First-principles data

crystal, space group, case, functional, result
α-magnesium antimonide, -, "temperature: 900, bands: hse06, carriers: holes, doping: 19", "AMSET without the carriers' screening of phonons (r2SCAN's bands fitted to HSE06's, with spin-orbit coupling)", "hole mobility at 900 K (AMSET) 18 cm2/V·s; μh (AMSET, 900 K, second-best axis) 8 cm2/V·s; POP share of the total hole scattering rate at 900 K (pure crystal) 95 %; intrinsic hole–polar-phonon scattering rate at 900 K 225.8 per ps; μh (p = 10¹⁹ cm⁻³, 900 K, AMSET) 17 cm2/V·s; σ (p = 10¹⁹ cm⁻³, 900 K, AMSET) 34 S/cm"
BaFe2As2, I4/mmm, -, r2SCAN+DMFT at 600 K with a fixed double counting, relative change in resistivity for a tenfold reduction in the assumed scattering rate 17 %; electronic thermal conductivity κe in the paramagnetic state at 600 K from DMFT 5.8 W m-1 K-1
MgCaSi₄, "Immm, no. 71", -, DFT (r2SCAN), "second-highest principal plasma energy divided by the highest 0.94; flat-surface absorptance averaged over the solar spectrum 41 %; T_vis (daylight, 10 nm thick film) 29 %; −Re(ε)/Im(ε) at a wavelength of 250 nm 0.80; optical reflectance for 250 nm light 61 %; reflectance difference between polarizations at 250 nm 14 points"
LiSbP₂S₆, "R3, no. 146", -, DFT (r2SCAN), mass density 2.74 g/cm^3; energy above the convex hull of competing phases 3 meV per atom; E_coh per atom 3.38 eV atom⁻¹
dimolybdenum boride(001) surface, "I4/m, no. 87", -, DFT (r2SCAN), E_surf 3.04 J/m2
scandium tantalate, "I-4m2, no. 119", temperature: 300, DFT (r2SCAN), κL along c at 300 K (r2SCAN-BTE) 4.63 W m-1 K-1
TaSbO₅, "P-1, no. 2", temperature: 300, "Boltzmann equation in PET-MAD, on a structure that the potential relaxed and DFT didn't", orientationally averaged κph at T = 300 K from the BTE with MLIP force constants 17.18 W m-1 K-1; phonon thermal conductivity in the direction of highest conductivity at 300 K from Boltzmann transport calculations with an ML potential 22.94 W m-1 K-1; lowest directional lattice thermal conductivity at 300 K from the Boltzmann transport equation with a machine-learning interatomic potential 13.14 W m-1 K-1; highest-to-lowest directional ratio of lattice thermal conductivity κl at 300 K obtained by solving the BTE with a machine learning potential (MLP) 1.75; MLIP-BTE average κ_lat at 300 K with no isotope scattering 17.21 W m-1 K-1; mean frequency-normalised phonon linewidth at 300 K from MLIP-based Boltzmann transport 0.90 %
hexagonal cadmium sulfide(11-20) surface, -, -, r2SCAN+rVV10, E_surf 0.55 J/m2
SnInAu₂Li₄, "R3m, no. 160", -, DFT (r2SCAN), formation enthalpy -0.54 eV atom⁻¹
SbAsSe2S, P21/c, -, r2SCAN+rVV10, net magnetic moment μ 0.00 μB per atom
ordered Mg₀.₅Zn₀.₅S, "P-4m2, no. 115", -, DFT (r2SCAN), volume per atom 21.1 Å³/atom
ScSbTe₃, "Pnma, no. 62", -, Boltzmann equation in r2SCAN+rVV10, "off-diagonal share of the lattice thermal conductivity at 300 K from r2SCAN Boltzmann transport 6.32 %; lattice thermal conductivity anisotropy ratio κ_max/κ_min at 300 K (BTE, r2SCAN) 4.92; 300 K lattice thermal conductivity (LTC) in the lowest-κ direction from r2SCAN Boltzmann transport calculations 0.44 W m-1 K-1; average phonon broadening relative to mode frequency at 300 K from the BTE with the r2SCAN functional 2.09 %; average κL at 300 K (BTE, r2SCAN) 1.13 W m-1 K-1"